LaNiCuAl2 [No. 129], (100)-oriented surface, 4.2 Å thin film | r2SCAN | surface energy: 1.28 J/m²
Ba2Se3 [No. 2], (010)-oriented surface, 14.7 Å thin film | HSE06 | surface energy: 0.39 J/m²
H3OBr [No. 160] | r2SCAN+D3(BJ) | lattice constant a: 5.033 Å [experiment: a = 5.058 Å (single crystal, 91 K, hexagonal axes, X-ray diffraction)]
YScIr [No. 189], (10-10)-oriented surface, 6.1 Å thin film | PBEsol | surface energy: 1.35 J/m²
Sr2AlGeP [No. 11] | PET-OMAD-S (machine-learned potential) (remark: without LO-TO splitting) | highest zone-center phonon frequency: 462 cm⁻¹
V5Cr3, (110)-oriented slab, ≈8-Å-thick layer | PBEsol | lattice constant a: 4.091 Å | lattice constant b: 11.63 Å | mean distance to the nearest neighbour: 2.398 Å | height between the outermost atoms: 6.013 Å
B1 TaC, Al replacing Ta (Al_Ta), 1 out of 16 | HSE06 (remark: doubtful: it includes the strain energy of another functional's geometry) | substitution energy: 1.93 eV
Hf2CN [No. 129], (100)-oriented surface, 9.7 Å thin film | PBEsol | density of states within about 0.2 eV of the Fermi level: 0.397 states/eV per atom
η-carbide-type Ti4Ni2O | r2SCAN+rVV10 | formation energy: -1.18 eV per atom
Mg3SeTe2 [No. 9], (010)-oriented surface, 20.0 Å thin film | PBEsol | theoretical band gap: 2.31 eV
Au8CdInSb6 [No. 71] | PET-OMat-S (machine-learned potential) | bulk modulus: 70 GPa
Y2PdGe2 [No. 127], (100)-oriented surface, 13.5 Å thin film | MS-B86bl (remark: doubtful: it includes the strain energy of another functional's geometry) | surface energy: 1.23 J/m²
OsOCl2 [No. 71], F replacing O (F_O), 1 out of 9 | r2SCAN+D3(BJ) (remark: doubtful) | substitution energy: -0.11 eV
Y3MnAl3Si2 [P-62m] | SevenNet-0 (machine-learned potential) | volume: 19.2 Å³ per atom
TiMn2 [No. 227], Mg replacing Mn (Mg_Mn), 1 out of 16 | r2SCAN (remark: doubtful) | substitution energy: 1.26 eV
KRuS3 [R-3m] | PBEsol | elastic constant C44: 7.77 GPa | Poisson's ratio (Hill average): 0.303 | longitudinal speed of sound in a polycrystal: 3.812 km/s | transverse speed of sound in a polycrystal: 2.027 km/s | elastic Debye temperature: 240.1 K